Computed values

Formula	Space group	Case	Method	Result
Sc2Ga5Al	Pbam	neutral Ga-on-Al antisite, 32-atom cell	r2SCAN meta-GGA	average outward relaxation of the first-neighbor shell around the defect 0.008 Å; greatest distance moved by any host atom 0.030 Å
Cd7HgS4Se4	P1	neutral S vacancy (site 2 of 4), 32-atom cell	HSE06 hybrid DFT	calculated max. energy gap near E$_{F}$ 2.130 eV; calculated energy of the lowest unoccupied state relative to the highest occupied state 2.130 eV
Au4MgIn7	Amm2	middle pair	TM	density of states within about 0.4 eV of the Fermi energy 0.327 states/eV per atom
Ga$_{3}$AlTeSe$_{3}$	P3m1, #156	Br at the Te position (Br$_{\mathrm{Te}}$) (next to 3 Al), 1 in 6	r2SCAN+D3(BJ)	lattice parameter along the a axis 3.818 Å; c-axis lattice parameter 32.72 Å; mean distance between the dopant and its 3 nearest neighbours 2.603 Å; lattice volume change on a per-atom basis -1.129 %